First-principles data

With DFT (r2SCAN), we obtain for TaMoRu2Ni2Si6 [Cm] a minimum first-shell distance around Ru of 2.425 Å and a longest Ru–neighbour distance in the first coordination sphere of 2.544 Å.

With DFT (r2SCAN), we obtain for Mo4Ru6CoNi [Cm] a minimum first-shell distance around Ru of 2.535 Å and a longest Ru–neighbour distance in the first coordination sphere of 2.742 Å.